Compound  Symmetry  Functional  Result
Cr1 F6 Nb1  P-1  r²SCAN+U  theoretical Eg^dir 0.82 eV
Br1 Sc1 Te1  Pmmn  r²SCAN+D4  theoretical Eg^dir 0.93 eV
In1 N5 Y4  R-3m  hybrid DFT (HSE06)  theoretical Eg^dir 2.16 eV
Cs2 H6 Si1  Fm-3m  hybrid DFT (HSE06)  theoretical Eg^dir 3.80 eV
β-BaZn₂As₂  -  hybrid DFT (HSE06)  theoretical Eg^dir 0.76 eV
Al1 Rb1 S2  I-4  hybrid DFT (HSE06)  theoretical Eg^dir 4.08 eV
Hf2 In1 O8 Sb1  P2  r²SCANh  theoretical Eg^dir 4.83 eV; density ρ 8.27 g/cm³; ΔE vs. competing phases 29 meV atom⁻¹
Rb2CuCoCl6  I4/mmm  hybrid DFT (HSE06)  theoretical Eg^dir 2.32 eV